Simulation summary

BiSb7Te3Se3 (No. 8) | DFT (PBE) | alloy formation enthalpy from the C2/m parent compounds Bi8Te3Se3 and Sb8Te3Se3 10.48 meV atom⁻¹